{"compound": "monoclinic hydrogen iodide (HI)", "space_group": "No. 15", "method": "r2SCAN+rVV10", "ω_max [cm⁻¹]": 2066, "maximum ωLO(Γ) [cm⁻¹]": 2065, "average phonon frequency [cm⁻¹]": 471, "ΘD from the first moment of the phonon DOS [K]": 903, "widest phononic band gap [cm⁻¹]": 1518, "zero-point vibrational energy [meV per atom]": 87.5, "expt.": "HI (phase not stated): Debye temperature = 73 K (calorimetric, from low-temperature heat capacity)"}
{"compound": "tetragonal CoPdP", "space_group": "No. 129", "method": "r2SCAN", "ω_max [cm⁻¹]": 449, "average phonon frequency [cm⁻¹]": 232, "ΘD from the first moment of the phonon DOS [K]": 446, "widest phononic band gap [cm⁻¹]": 33, "zero-point vibrational energy [meV per atom]": 43.2, "specific heat capacity at constant volume cV (T = 298 K) [kJ/(kg K)]": 0.337}
{"compound": "orthorhombic MgGaON", "space_group": "No. 29", "method": "r2SCAN", "ω_max [cm⁻¹]": 748, "maximum ωLO(Γ) [cm⁻¹]": 748, "average phonon frequency [cm⁻¹]": 407, "ΘD from the first moment of the phonon DOS [K]": 780, "widest phononic band gap [cm⁻¹]": 31, "zero-point vibrational energy [meV per atom]": 75.7}
{"compound": "tetragonal Ag3CuIn4Te8", "space_group": "No. 81", "method": "r2SCAN+rVV10", "ω_max [cm⁻¹]": 180, "maximum ωLO(Γ) [cm⁻¹]": 180, "average phonon frequency [cm⁻¹]": 106, "ΘD from the first moment of the phonon DOS [K]": 203, "widest phononic band gap [cm⁻¹]": 0, "zero-point vibrational energy [meV per atom]": 19.7}